Simulation summary

Calculations on AlIn₂Ir₃ [P4/mmm, no. 123] (+3.6% biaxial (001) strain at constant perpendicular cell length) with r²SCAN (remark: without LO-TO splitting) yield a highest-frequency Γ mode without LO–TO splitting of 321 1/cm.
With PBEsol, we obtain for Cu₂NaK₃As₂ [Pm, no. 6] a mean atomic volume of 25.6 Å³ per atom.
Calculations on AuAgNa₂F₈ [Fmmm, no. 69] with LDA (remark: doubtful: it includes the strain energy of another functional's geometry) yield a formation enthalpy of -1.88 eV per atom.
Calculations on CoCuP [P4/nmm, no. 129] with PBEsol yield a theoretical VBM–CBM gap of 0.00 eV.